Calculations on RbCuC₂ (P4₂/mmc) with HSE06+BSE yield an EB of the lowest-lying direct exciton of 0.974 eV, an energy of the first bright exciton of 2.416 eV and an optical absorption threshold at 10 per micron of 2.412 eV. With TM, we obtain for IrCo₃ (Imm2) (remark: doubtful: it includes the strain energy of another functional's geometry) a formation enthalpy of 0.02 eV atom⁻¹. With MACE-MPA-0 (machine-learned potential), we obtain for ordered LaZr₀.₅Ti₀.₅Si₀.₅Ge₀.₅ (P222₁) (1 + 1 superlattice) a formation enthalpy of -0.62 eV atom⁻¹. Calculations on a free-standing 2D crystal of CrSCl (two layers, turned 180°, Cl over Cr) with LDA (remark: doubtful) yield an electron affinity χ of 5.71 eV. Calculations on TaTiSi (P4/nbm) (2 + 2 superlattice) with rMS-RPBEl (remark: doubtful: it includes the strain energy of another functional's geometry) yield a formation enthalpy of -0.63 eV atom⁻¹. With r2SCAN, we obtain for Ru2P2SeS (P-1) (4 + 4 superlattice) an electron effective mass m* of 1.25 m₀. With MACE-MPA-0 (machine-learned potential), we obtain for ZnAsP (R3m) a volume of 19.1 Å³ per atom. Calculations on Mn₂NiPdAl₄ (Pmmm) (1 + 1 superlattice) with BEEF-vdW yield a DOS within ~0.4 eV of EF of 0.484 states/eV per atom, a spin polarization near the Fermi level of -22.96 % and a largest local spin magnetic moment μ_spin of 2.368 μB. With r2SCAN, we obtain for ZrHfCrSe (Amm2) (1 + 1 superlattice) (remark: doubtful: a missing or small moment may come from starting with too little spin, or none) a volume of 17.7 Å³ per atom. With LDA, we obtain for FeIr₄ZnGa₂ (P4/mmm) a formation enthalpy of -0.26 eV atom⁻¹. With PBEsol, we obtain for HfZrIn6 (I4mm) (1 + 1 superlattice) a volume of 21.4 Å³ per atom. Calculations on HfMn₂P₂ (I4/mmm) with r2SCAN yield a DOS within ~0.4 eV of EF of 0.674 states/eV per atom. Calculations on ordered LiTa₀.₅Nb₀.₅O₂ (P3̄m1) (2 + 2 superlattice) with PBEsol yield an elastic Debye temperature θD of 594.8 K. Calculations on L12-ordered CoPt₃ with PET-OMat-S (machine-learned potential) yield a formation enthalpy of -0.07 eV atom⁻¹. Calculations on CuAuS₂F₂ (P2/m) (1 + 1 superlattice) with HISS+SOC yield a DOS within ~0.4 eV of EF of 0.364 states/eV per atom. With r2SCAN, we obtain for BaZrAs₂ (P6₃/mmc) a volume of 26.8 Å³ per atom. With MS-B86bl, we obtain for Zr₄CuP (P4/mcc) a DOS within ~0.4 eV of EF of 0.892 states/eV per atom. Calculations on Fe₄Al₃Si (P4/mmm) with PBEsol yield a formation enthalpy of -0.46 eV atom⁻¹. With LAK, we obtain for CoNiSi2 (P21) a DOS within ~0.4 eV of EF of 0.346 states/eV per atom. With SCAN, we obtain for GaVO₄ (I4̄) (remark: doubtful) a hole eff. mass (directional harmonic avg.) of 3.950 m₀. With BLYP, we obtain for Cu₂ScAlO₄ (R3̄m) (1 + 1 superlattice) a formation enthalpy of -2.34 eV atom⁻¹. Calculations on ordered Sr₁.₅Ca₁.₅Zn (Pmmm) (1 + 1 superlattice) with r2SCAN yield an avg. distance from Ca to its 12 NNs of 3.851 angstrom. With PET-OMat-S (machine-learned potential), we obtain for Ni₂Pd₂Si (Cmm2) (2 + 2 superlattice) a volume of 13.7 Å³ per atom. With PBEsol, we obtain for ordered Hf₀.₅Zr₀.₅NiAuAl (P3m1) (1 + 1 superlattice) a DOS within ~0.4 eV of EF of 0.470 states/eV per atom.